First-principles data

hydroxylated (0001) surface of wurtzite ZnO with 5.6 bridging OH groups per nm², surface Zn atom (bonded to 3 O, and to O of the adsorbate; 1.3 Å below the adsorbate-free surface's top heavy atom) beside the adsorbed product of the step O-ZnEt* + H2O2 → O-Zn(OEt)* + H2O (earlier: ZnEt2 binds at O-H and loses Et as C2H6), coverage 0.92 per nm² | r²SCAN on r²SCAN+rVV10 geometries (remark: the slab has an unscreened polarization field; the product may have lower forms) | ground-state q$_{Bader}$(Zn): 1.28 e | Bader charge on core-ionised Zn, counting the hole's positive charge: 1.86 e